First-principles data

Compound  System  Functional  Remark  Result
amorphous InGaZnO4 (cooled at 270 K/ps)  O atom (neighbours Zn at 1.86 Å (which has 3 O), Ga at 1.88 Å (3 O), Zn at 1.93 Å (4 O); 2.49 Å from the defect) at an O vacancy (charge +1; the missing O was bonded to 1 Ga and 2 Zn; nearest metals Ga at 1.6 Å, Zn at 2.0 Å, Zn at 2.4 Å, Ga at 2.7 Å and Ga at 2.7 Å)  LAK on r2SCAN geometries  a learned potential made the glass; this form is never the stable one in HSE06  net s spin on the atom (in its PAW sphere) 0.009 electrons; net p spin on the atom (in its PAW sphere) 0.065 electrons
amorphous In-Ga-Zn oxide (In:Ga:Zn = 1:2:1)  In atom (neighbours O at 2.09, 2.14, 2.16, 2.18, 2.21 and 2.31 Å; nearest metal In at 3.16 Å; 4.62 Å from the defect) at an O vacancy (charge +1; the missing O was bonded to 1 In, 2 Ga and 1 Zn; nearest metals Ga at 1.8 Å, In at 1.9 Å, Ga at 2.5 Å, Zn at 2.6 Å and Ga at 3.8 Å)  DFT (r2SCAN)  a learned potential made the glass; this form is never the stable one in HSE06  net s spin on the atom (in its PAW sphere) 0.003 electrons; net p spin on the atom (in its PAW sphere) 0.002 electrons; net d spin on the atom (in its PAW sphere) 0.001 electrons